DFT results

Compound; System; Theory; Remark; Result
RuAl(110) slab with Al/Ru termination and an adsorbed layer of Al atoms; surface cell area 1.01 nm²; RPBE//rev-vdW-DF2; not checked against measurements; "mean formation energy per adsorbate (1.0 per nm², against Al(s)) -0.63 eV; mean formation energy per adsorbate (3.9 per nm², against Al(s)) -0.70 eV; mean formation energy per adsorbate (5.9 per nm², against Al(s)) -0.73 eV; mean formation energy per adsorbate (7.9 per nm², against Al(s)) -0.77 eV; mean formation energy per adsorbate (8.9 per nm², against Al(s)) -0.72 eV; mean formation energy per adsorbate (9.9 per nm², against Al(s)) -0.69 eV"
MeCp adlayer on the Ir(111) surface; surface cell area 1.03 nm²; optB88-vdW//rev-vdW-DF2; not checked against measurements; "mean formation energy per adsorbate (1.0 per nm², against CH4(g) and H2(g)) 4.22 eV; mean formation energy per adsorbate (1.9 per nm², against CH4(g) and H2(g)) 4.36 eV; mean formation energy per adsorbate (2.9 per nm², against CH4(g) and H2(g)) 4.70 eV"
SiF/TaSi2(10-12) adlayer system with Si termination; surface cell area 1.53 nm²; rev-vdW-DF2; "not checked against measurements; the surface itself rearranges; at best metastable in rev-vdW-DF2"; mean formation energy per adsorbate (12.4 per nm², against HF(g), SiH4(g) and H2(g)) -1.23 eV
NH2 overlayer on Ru(0001); surface cell area 1.02 nm²; optB88-vdW//rev-vdW-DF2; lies above a mixture of thinner and denser layers in rev-vdW-DF2; mean formation energy per adsorbate (5.9 per nm², against NH3(g) and H2(g)) -0.64 eV
an adlayer of MeCp on Rh(111); 1.57 nm² cell; optB88-vdW//rev-vdW-DF2; not checked against measurements; "mean formation energy per adsorbate (0.6 per nm², against CH4(g) and H2(g)) 4.05 eV; mean formation energy per adsorbate (1.3 per nm², against CH4(g) and H2(g)) 4.12 eV; mean formation energy per adsorbate (1.9 per nm², against CH4(g) and H2(g)) 4.17 eV; mean formation energy per adsorbate (2.5 per nm², against CH4(g) and H2(g)) 4.23 eV; mean formation energy per adsorbate (3.2 per nm², against CH4(g) and H2(g)) 4.86 eV"
W(110) surface with a cyclopentadienyl adlayer; surface cell area 1.14 nm²; optB88-vdW//rev-vdW-DF2; "not checked against measurements; a forced packing, past saturation"; mean formation energy per adsorbate (4.4 per nm², against CH4(g) and H2(g)) 4.78 eV
an adlayer of OH on Si-terminated MnP-type RhSi(011) (axes b < a < c); 1.58 nm² cell; r²SCAN+rVV10//rev-vdW-DF2; "not checked against measurements; the surface itself rearranges; at best metastable in rev-vdW-DF2; lies above a mixture of thinner and denser layers in rev-vdW-DF2"; mean formation energy per adsorbate (13.3 per nm², against H2O(g) and H2(g)) -0.71 eV
an adlayer of CH3C on Ni/Si-terminated NiSi(111); 1.16 nm² cell; optB88-vdW//rev-vdW-DF2; "not checked against measurements; the surface itself rearranges; at best metastable in rev-vdW-DF2; a forced packing, past saturation"; mean formation energy per adsorbate (11.2 per nm², against CH4(g) and H2(g)) 2.70 eV
(110) facet of NiAl, Al/Ni-terminated, with adsorbed CH3O; surface cell area 0.94 nm²; r²SCAN+rVV10//rev-vdW-DF2; not checked against measurements; "mean formation energy per adsorbate (1.1 per nm², against CH4(g), H2O(g) and H2(g)) 0.23 eV; mean formation energy per adsorbate (3.2 per nm², against CH4(g), H2O(g) and H2(g)) 0.22 eV; mean formation energy per adsorbate (4.3 per nm², against CH4(g), H2O(g) and H2(g)) 0.20 eV; mean formation energy per adsorbate (5.3 per nm², against CH4(g), H2O(g) and H2(g)) 0.25 eV; mean formation energy per adsorbate (6.4 per nm², against CH4(g), H2O(g) and H2(g)) 0.28 eV; mean formation energy per adsorbate (7.5 per nm², against CH4(g), H2O(g) and H2(g)) 0.29 eV"
an adlayer of NH on Si-terminated TiSi(210) (axes b < c < a); 0.97 nm² cell; r²SCAN+rVV10//rev-vdW-DF2; not checked against measurements; mean formation energy per adsorbate (12.3 per nm², against NH3(g) and H2(g)) -0.43 eV
overlayer of OH species on the ZrSi2(021) slab terminated by Si atoms (bulk axes c < a < b); surface cell area 0.92 nm²; rev-vdW-DF2; "not checked against measurements; lies above a mixture of thinner and denser layers in rev-vdW-DF2"; mean formation energy per adsorbate (6.6 per nm², against H2O(g) and H2(g)) -1.17 eV
an adlayer of Cp on Al/Co-terminated CoAl(110); 1.6 nm² cell; optB88-vdW//rev-vdW-DF2; not checked against measurements; "mean formation energy per adsorbate (0.6 per nm², against CH4(g) and H2(g)) 4.72 eV; mean formation energy per adsorbate (1.3 per nm², against CH4(g) and H2(g)) 4.72 eV; mean formation energy per adsorbate (1.9 per nm², against CH4(g) and H2(g)) 4.74 eV; mean formation energy per adsorbate (2.5 per nm², against CH4(g) and H2(g)) 4.74 eV; mean formation energy per adsorbate (3.1 per nm², against CH4(g) and H2(g)) 4.96 eV; mean formation energy per adsorbate (4.4 per nm², against CH4(g) and H2(g)) 5.12 eV"
an adlayer of Cp on Si-terminated CoSi2(111); 1.49 nm² cell; r²SCAN+rVV10//rev-vdW-DF2; "not checked against measurements; the thin slab's top layer has slid"; mean formation energy per adsorbate (3.4 per nm², against CH4(g) and H2(g)) 6.17 eV
adlayer of CH3CH(CH2)CH3 on Al-terminated γ-TiAl(110); surface cell area 1.37 nm²; r²SCAN+rVV10//rev-vdW-DF2; "not checked against measurements; the surface itself rearranges; at best metastable in rev-vdW-DF2; may be far too high, as forms that rebuild the surface were set aside; the slab's lower magnetic state isn't used"; mean formation energy per adsorbate (6.6 per nm², against CH4(g) and H2(g)) 3.76 eV
an adlayer of NH on Mo(111); 1.2 nm² cell; RPBE//rev-vdW-DF2; the surface itself rearranges; "mean formation energy per adsorbate (9.2 per nm², against NH3(g) and H2(g)) -0.31 eV; mean formation energy per adsorbate (11.6 per nm², against NH3(g) and H2(g)) -0.20 eV; mean formation energy per adsorbate (12.5 per nm², against NH3(g) and H2(g)) -0.10 eV; mean formation energy per adsorbate (17.5 per nm², against NH3(g) and H2(g)) 0.28 eV; mean formation energy per adsorbate (19.1 per nm², against NH3(g) and H2(g)) 0.41 eV"
F/C54-TiSi2(111) adlayer system with atomic F on the Si termination; surface cell area 1.36 nm²; r²SCAN+rVV10//rev-vdW-DF2; "not checked against measurements; the surface itself rearranges; lies above a mixture of thinner and denser layers in rev-vdW-DF2"; mean formation energy per adsorbate (2.2 per nm², against F2(g)) -4.11 eV